Simulation summary

| crystal | space group | case | functional | result |
|---|---|---|---|---|
| (010) Co₂CuF₈Sr surface | Cmmm, #65 | film thickness 10.8 Å | DFT (r2SCAN) | electron affinity 5.64 eV |
| (010) BaCd₂Cs₂O₄ surface | C2/m, #12 | film thickness 7.9 Å | DFT (LDA) | surface energy 0.70 J/m² |
| La2AsTe | R-3m | (11-20) surface, 11.0 Å film | DFT (PBEsol) | calculated band gap 0.00 eV |
| Ti4Co7Ge6 | Im-3m | Sn substituting for Ge, 1 in 12 | DFT (PBEsol) | substitution energy 1.17 eV |